| formula | symmetry | system | theory | remark | result |
|---|---|---|---|---|---|
| monoclinic hafnium oxide | P2₁/c | complex formed by a calcium-for-hafnium substitution and a copper interstitial defect, in its lowest form at each charge | DD-r2SCAN | not checked against measurements | defect relaxation volume for q = 0 12.8 Å3 |
| alpha-alumina | - | complex formed by a carbon-for-aluminum substitution and a hafnium-for-aluminum substitution, in its lowest form at each charge | DFT-HSE06 | not checked against measurements | relaxation volume at charge +2, Fermi level at the top of the valence band 13.2 Å3; relaxation volume for q = +2, EF at the CBM 29.7 Å3; gradient of formation energy against tensile biaxial strain, (001) plane, charge +2, p-type limit (EF at VBM) -95 meV/%; formation energy change per unit tensile strain under [100] uniaxial stress, q = +2, EF at the valence band maximum -33 meV/% |